DFT results

Formula, Symmetry, System, Method, Remark, Result
argutite (germanium oxide), -, "aluminum replacing germanium (Al_Ge), charge 0, spin 1/2, about Cs symmetry, nucleus: Al with 6 O at 1.83 to 1.97 Å, part of the defect, 1.97 Å from the atom with the most spin", PBEsol on HSE06 geometries, the isotropic part lacks core polarization, isotropic ²⁷Al hyperfine coupling a -9.32 MHz; axial ²⁷Al hyperfine coupling b (A∥ = a + 2b) 0.32 MHz
"In-Ga-Zn oxide (amorphous, 1:2:1 metal atomic ratio)", -, "O atom (bonded to 1 In, 1 Ga and 1 Zn; 3.36 Å from the defect) at interstitial H (charge +1; as a hydroxyl; nearest metals In at 2.5 Å, Ga at 2.5 Å, In at 2.6 Å, Ga at 3.0 Å and Ga at 3.0 Å)", r2SCAN meta-GGA, such values missed their lab check; a learned potential made the glass; includes a lasting rearrangement of the glass, quadrupole coupling C_Q of ¹⁷O 5.77 MHz; field-gradient asymmetry η 0.56
wurtzite AlN, P63mc, "interstitial H, in its lowest form at each charge", HSE06 hybrid DFT, not checked against measurements, transition level above valence band (+1/-1) 3.23 eV; pressure coefficient of the transition level's height above the valence band (+1/-1) -4 meV/GPa; pressure coefficient of the transition level's depth below the conduction band (+1/-1) 48 meV/GPa
*CH2C(O)CHCC(C)CC → *CHC(O)CHCC(C)CC + *H over Ru(10-11), -, -, rev-vdW-DF2, -, C-H distance in the transition state (breaking bond) 1.60 Å; magnitude of the transition state's imaginary frequency (rigid slab) 956 cm-1; net Bader charge on the adsorbate in the transition state -2.15 e; zero-point correction to the forward barrier -0.15 eV
substitutional F on the O site in amorphous In-Ga-O (In:Ga = 2:1), -, "O site with original O–In bond lengths of 2.08, 2.14, 2.15 and 2.40 Å, EF at the CBM, referenced to ½F2 and ½O2", HSE06 (relaxed in HSE06), a learned potential made the glass; not checked against measurements; one site in one model, formation energy (charge +1) -1.43 eV; formation energy (charge -1) 1.45 eV
zinc-blende aluminum antimonide, -, interstitial arsenic (As_i), HSE06 hybrid DFT, a lower state may be missing; a charge may not be stable; this method missed its lab check on levels, zero phonon line (electron capture at charge 0) 1.06 eV; relaxation energy (electron capture at charge 0) 0.16 eV; mean phonon energy (electron capture at charge 0) 32 meV; lower bound on the Huang Rhys factor (electron capture at charge 0) 5.1; classical barrier to nonradiative capture (electron capture at charge 0) 1.22 eV; emission peak if radiative (electron capture at charge 0) 0.89 eV
O2 interstitial in amorphous InGaZnO4 with a low mass density of 5.53 g cm⁻³, -, "charge -1, as a superoxide ion, with O bonded to no metal, and O bonded to Zn at 2.08 Å, In at 2.25 Å", r2SCAN meta-GGA, a learned potential made the glass, "O-O bond length 1.326 Å; highest harmonic wavenumber of the defect's atoms, with the host held 1160 cm-1; mean Bader charge of that O -0.38 e"
reaction Ni(CH3CH(CH2)CH3)(tmeda)Cl* + H* → Ni(tmeda)Cl* + CH3CH(CH3)CH3* on Al/Ni-terminated NiAl(110), -, tmeda: tetramethylethylenediamine, RPBE//rev-vdW-DF2, this method puts whole depositions too far uphill, reaction energy (each species adsorbed separately) -1.44 eV
the gas-phase dissociation C2F3Br → CF2CBr + F, -, parent molecule: bromotrifluoroethylene, ωB97M-V//ωB97X-D3(BJ), not checked against measurements, bond dissociation energy at 0 K 5.07 eV
"In-Ga-Zn oxide (amorphous, 1:1:2 metal atomic ratio)", -, "O atom (bonded to 2 In and 2 Zn; 3.92 Å from the defect) at an O vacancy (charge +2; the missing O was bonded to 3 In and 1 Zn; nearest metals In at 2.1 Å, In at 2.2 Å, Zn at 2.4 Å, In at 2.8 Å and Zn at 3.5 Å)", LAK on r²SCAN geometries, "such values missed their lab check; a learned potential made the glass; includes a lasting rearrangement of the glass; the sign means little, as η is near 1", quadrupole coupling C_Q of ¹⁷O -2.40 MHz
TiO2 (structure type: anatase), -, "epitaxial (001) film at -2% misfit strain, I41/amd symmetry, undistorted anatase axes with a ≤ b, single-domain state at 0 K, strain held fixed", r²SCAN+rVV10 with its own Born charges and ε∞, this method missed its lab check, static permittivity along a 38.2; static permittivity along b 38.2; static permittivity along c 26.2
"In-Ga-Zn oxide (amorphous, 1:1:4 metal atomic ratio)", -, "O atom (neighbours Ga at 1.82 Å (which has 4 O), Zn at 1.98 Å (4 O), Zn at 1.99 Å (4 O); 2.93 Å from the defect) at an O vacancy holding one H (charge -1; as H on metal; the missing O was bonded to 1 In, 1 Ga and 2 Zn; nearest metals Zn at 1.6 Å, In at 1.6 Å, Zn at 2.1 Å, Zn at 2.4 Å and Ga at 2.9 Å)", HSE06 ΔSCF on r²SCAN geometries, "not checked against measurements; a learned potential made the glass; it may ionize in a larger cell; metals trap two of the electrons, and in HSE06 such forms are almost never as stable as charge +1; without the cell's charged background, about 0.2 eV higher per unit of positive charge", core-level O 1s binding-energy shift (relative to its element's mean in the defect-free film) 0.20 eV
magnesia (MgO), Fm-3m, "(210) cleavage, cleavage across an interplanar gap of 0.94 Å, exposing Mg and O atoms on each side", r2SCAN meta-GGA, -, density of broken bonds 30.5 per nm²; longitudinal elastic stiffness along the plane's normal 350 GPa
reaction SiH(NCO)(g) + e⁻ → Si(NCO)⁺(g) + H⁻(g) + e⁻, -, -, ωB97M-V//ωB97X-D3(BJ), not checked against measurements, thermochemical threshold energy at 0 K 9.09 eV
the gas-phase dissociative ionization e⁻ + BMeI2 → BI2 + CH3⁺ + 2 e⁻, -, -, CCSD(T)//ωB97X-D3(BJ), not checked against measurements, thermochemical threshold energy at 0 K 14.11 eV
OH-terminated α-cristobalite SiO2(101) bearing 4.9 single Si–OH groups per square nanometer, -, "N atom (in a molecule with no bond to the surface; bonded to 2 C and Si; accepting an H bond from O) of intact adsorbed SiMe2(NMe2)2, coverage 0.61 × 10¹⁴ cm⁻²", r²SCAN ΔSCF on r²SCAN+rVV10 geometries, not checked against measurements, core-level N 1s binding-energy shift (relative to N bonded to 2 C and Si in gaseous SiMe2(NMe2)2) 0.77 eV; initial-state part of the N 1s shift (relative to N bonded to 2 C and Si in gaseous SiMe2(NMe2)2) 1.53 eV; final-state (screening) part of the N 1s shift (relative to N bonded to 2 C and Si in gaseous SiMe2(NMe2)2) -0.76 eV